Ga5As3Te3 (Cm) by r2SCAN+rVV10 -> incompressibility 52 GPa
monoclinic Ag2HgSiSe3S (Cm, #8) by HSE06 -> calculated minimum direct band gap 1.28 eV, calculated band gap including spin-orbit coupling 1.20 eV
rhombohedral Ba24Sr7PrO32 (R3m, #160) by r²SCAN -> ΔH_f -2.8 eV/atom
orthorhombic Ti3GeC (Cmcm, #63), (130) surface plane by r²SCAN -> vacuum work function 4.2 eV